Computed values

a-InGaZnO4, reaction In-O + NH3 → In-NH2 + H-O of one molecule with one In-O bond, at a single 2.09 Å bond chosen for a low-lying transition state, where the attacked In has 5 O neighbours and the leaving O has 1 Zn and 2 In neighbours at 93° and 132° to that bond, in the product
functional: r2SCAN+rVV10
remark: a learned potential made the glass; other bonds change too
Bader atomic charge Q of the attacked indium centre: 1.83 e
Bader charge of the leaving oxygen: -1.29 e
net Bader charge on the reacting molecule's N: -1.35 e
AIM charge on the hydrogen atom being transferred: 0.62 e

amorphous In2O3, reaction In-O + H2S → In-SH + H-O of one molecule with one In-O bond, at one 2.1 Å bond picked as typical, with the attacked In bonded to 5 O, and the leaving O to 4 In at angles of 99°, 106° and 126° to the bond, at the transition state
functional: r2SCAN+rVV10
remark: a learned potential made the glass; other bonds change too
Bader atomic charge Q of the attacked indium centre: 1.89 e
Bader charge of the leaving oxygen: -1.25 e
net Bader charge on the reacting molecule's S: -0.20 e
AIM charge on the hydrogen atom being transferred: 0.24 e